DFT results

| crystal | symmetry | system | method | result |
|---|---|---|---|---|
| trigonal Ga2Al4AsBi5 | P3m1 | +2% biaxial strain in the (11-20) plane, other dimensions held | DFT (PBEsol) | energy relative to the unstrained cell 7.488 meV/atom; mean in-plane stress, positive in tension 1.983 GPa |
| monoclinic Co3PtGe4 | C2/m | - | DFT-LDA | density of states within about 0.2 eV of the Fermi level 0.498 states/eV per atom |
| Cd4SSe2Te | P-4m2 | - | r2SCAN meta-GGA | calculated smallest direct gap 0.932 eV |
| CrRuFeAl | F-43m | - | DFT (PBEsol) | reflectance at 589 nm 66.67 %; refractive index at 589 nm 5.032; refractive index at 193 nm 1.011 |
| tetragonal In3GaAs3Sb | P4/mmm | - | DFT-LDA | volume 22.4 Å³ per atom |
| tetragonal Mo2V2FeCoGa2 | P-4m2 | - | r2SCAN meta-GGA | density of states within about 0.2 eV of the Fermi level 0.846 states/eV per atom; spin polarisation near the Fermi level -12.03 %; largest spin moment on one atom 2.434 μB |
| trigonal InAl3SbAs3 | P3m1 | - | r2SCAN meta-GGA | formation energy -0.45 eV per atom |
| cubic TaCoSi | F-43m | - | WC | mean electron effective mass 1.47 electron masses |
| Fr3RbAg4 | Pmmm | - | DFT (PBEsol) | calculated band gap 0.00 eV |
| hexagonal HfSSe | P63mc | on the lattice of ReSSe | r2SCAN+rVV10 | density of states within about 0.2 eV of the Fermi level 0.702 states/eV per atom |
| orthorhombic ordered W0.5Mo0.5S2 | Pmma | - | HSE06+D3 | density 6.350 g/cm³; mean distance to the nearest neighbour 2.384 Å |
| orthorhombic Sn3WN6 | Cmc21 | - | PET-OMAD-S (machine-learned potential) | formation energy 0.09 eV per atom |